Crystal  Space group  System  Theory  Remark  Result
molybdenum  Im-3m  stretched equally in all directions within (111), thickness unconstrained  DFT-r2SCAN  past the first instability in r2SCAN  d(Mo–Mo) of the most stretched bond at a biaxial strain of 18% 3.144 Å; d(Mo–Mo) of the most stretched bond at a biaxial strain of 20% 3.192 Å; d(Mo–Mo) of the most stretched bond at a biaxial strain of 22% 3.240 Å; d(Mo–Mo) of the most stretched bond at a biaxial strain of 24% 3.288 Å
P21/c monoclinic phase of HfO2 with Co dopants at 6.25% of cation sites and charge-neutralizing O vacancies at 3.12% of sites  -  fully relaxed, single Hf30Co2O62 SQS  DFT-HSE06  not checked against measurements  computed Eg (counting any defect levels) 4.6 eV
gaseous RhBr⁺  -  quartet, cation of: rhodium monobromide  ωB97X-D3(BJ)  -  Rh-Br internuclear distance 2.311 Å
fluorinated anatase TiO2(001), with 4.7 terminal F per nm²  -  etch step HCl(g) → Cl (on 1 Ti) + H (on 1 O) (HCl splitting its H-Cl bond, starting over Ti and O), simulation cell with a 1.28 nm² cross-section parallel to the surface  transition-state theory on ωB97M-V//r2SCAN+rVV10  not checked against measurements  log10 of the reaction rate per free site (s⁻¹) from the gas at 1 Torr and 25 °C 2.6; log10 of the reaction rate per free site (s⁻¹) from the gas at 1 Torr and 250 °C 2.8; log10 of the reaction rate per free site (s⁻¹) from the gas at 1 Torr and 600 °C 3.1; log10 of the kinetic constant in s⁻¹ for the adsorbed molecule passing over the barrier at 25 °C 9.3; log10 of the kinetic constant in s⁻¹ for the adsorbed molecule passing over the barrier at 250 °C 10.8
amorphous Ga2O3  -  Ga atom (bonded to 5 O; 3.89 Å from the defect) at interstitial H (charge -1; as a hydroxyl; nearest metals Ga at 2.4 Å, Ga at 2.4 Å, Ga at 2.8 Å, Ga at 3.0 Å and Ga at 3.3 Å)  HSE06 on r2SCAN geometries  such values missed their lab check; a learned potential made the glass; metals trap two of the electrons, and in HSE06 such forms are almost never as stable as charge +1; includes a lasting rearrangement of the glass  ⁷¹Ga NMR quadrupolar coupling parameter C_Q -7.3 MHz
bare Cu(111) surface  -  Cl atom (bonded to 3 Cu of the surface; one of 2 alike) of reacted GaCl3 (split into ClGa (on Cu) and 2 × Cl (on Cu)), coverage = 1.14/nm2  r2SCAN ΔSCF on r2SCAN+rVV10 geometries  its lab check passed, but had no case like this; other products may be lower  Cl 2p3/2 core-level binding energy relative to EF (calibrated against one experimental peak) 198.27 eV
AlN(0001) with a mixed 3:1 NH2:NH3 termination, one group on every top Al atom  -  reaction N-H* + Mo(cht)(CO)3 → N-Mo(CO)3(cht·H)* (Mo(cht)(CO)3 = tricarbonyl(cycloheptatriene)molybdenum), cell footprint 1.00 nm²  r2SCAN+rVV10  not checked against measurements; the polar slab has an unscreened field  energy change from isolated reactants to adsorbed products, surface annealed 1.17 eV
β-trisilicon tetranitride  -  carbon dopant on a silicon site paired with hydrogen at an interstitial site, charge -1, atom: N with 1 C at 1.54 Å and 2 Si at 1.75 to 1.76 Å, 1.5 Å from the defect  PBEsol ΔSCF on r2SCAN geometries  such values missed their lab check  N 1s XPS chemical shift vs. the equivalent site in the defect-free crystal -0.17 eV; ΔEB(N 1s) relative to the perfect-crystal N site average -0.08 eV
N2O adsorbate on the clean (110) surface of tantalum  -  coverage 0.81 per nm², reacted: split into N2 (on Ta) and O (on Ta), 1 N-O bond opened  rev-vdW-DF2  the same calculation in r2SCAN+rVV10 missed its lab check; other products may be lower  energy of reactive adsorption from the gas phase, negative for exothermic adsorption -7.57 eV
entrance-channel complex of the gas-phase MoCl5 + B(OH)(OSiH3)2 → Mo(OB(OSiH3)2)Cl4 + HCl reaction  -  doublet; second reactant: a molecular model of boron's hydroxyl; surface modeled: silica  PBE0-D3(BJ)//ωB97X-D3(BJ)  not checked against measurements  enthalpy change from the free reactants at 298 K -43.1 kJ mol⁻¹
amorphous In-Ga-O with In:Ga = 3:1  -  O atom (bonded to 2 In and 1 Ga at 1.90 to 2.05 Å), no defects, quench #1  HSE06 on r2SCAN geometries  such values missed their lab check; a learned potential made the glass  C_Q (e²qQ/h) of ¹⁷O 6.12 MHz
LiNbO3-type lithium metatantalate  -  copper dopant on a lithium site  DFT-r2SCAN  -  QTAIM charge of the Cu atom with the defect in the +4 charge state 1.55 e; QTAIM charge of the Cu atom with the defect in the +3 charge state 1.50 e; QTAIM charge of the Cu atom with the defect in the +2 charge state 1.46 e; QTAIM charge of the Cu atom with the defect in the +1 charge state 1.25 e; QTAIM charge of the Cu atom with the defect in the 0 charge state 0.80 e
a-InGaZnO (In:Ga:Zn = 5:1:6)  -  Zn atom (bonded to 5 O; 3.76 Å from the defect) at an O vacancy (charge 0; the missing O was bonded to 1 In and 3 Zn; nearest metals In at 1.5 Å, Zn at 1.8 Å, Zn at 1.9 Å, Zn at 2.6 Å and Zn at 3.0 Å)  DFT-r2SCAN  such values missed their lab check; a learned potential made the glass  ⁶⁷Zn C_Q 9.6 MHz; quadrupole asymmetry parameter η 0.24
amorphous SiO2 with 4.1 OH per 100 Å² of surface  -  reaction O-H* + Ru(EtCp)2 → O-Ru(EtCp)* + EtCpH (Ru(EtCp)2 = bis(ethylcyclopentadienyl)ruthenium) at a full inhibitor layer of butylphosphonic acid (bound by BuPO3H2 + OH* → PC4H10O3* + H2O; 3.4 per nm²), at a gas pressure of 10 Pa, in a 1.45 nm² simulation cell  transition-state theory on HSE06-D3(BJ)//r2SCAN+rVV10  not checked against measurements; from a constrained structure, not a true saddle; one patch of a glass that a learned potential made; the final products' energy is unknown; the slab has a lower form; with estimated vibrations  log10(r_net / s⁻¹) per site at 150 °C, competing reactions neglected -91.1; log10(r_net / s⁻¹) per site at 250 °C, competing reactions neglected -74.3; log10(r_net / s⁻¹) per site at 350 °C, competing reactions neglected -62.9
P21/c monoclinic phase of Hf0.5Zr0.5O2 with Gd dopants at 6.25% of cation sites and charge-neutralizing O vacancies at 1.56% of sites  -  epitaxially strained to the (001) plane of the polar phase at -3% biaxial strain, in its own lowest-energy orientation, single Hf15Zr15Gd2O63 SQS  DFT-PBEsol  not checked against measurements  smallest pseudocubic lattice constant 4.901 Å; intermediate-length cell edge in the pseudocubic setting 5.101 Å; pseudocubic long-axis length 5.448 Å
Co at the Ta-terminated Cu(111)/B1-TaN(111) coincidence interface  -  areal solute density 1/0.72 nm⁻², commensurate 13:9 surface cells, θ = 13.9°, ε(TaN) = -2.3%, -2.3%  DFT-PBEsol  the same calculation in r2SCAN missed its lab check; an idealized interface, with no sites tried inside the TaN; the partner has distorted; the conductor would break within itself first  Rice-Wang change in work of separation per solute atom, solute on the Cu fracture surface (negative if embrittling) 0.44 eV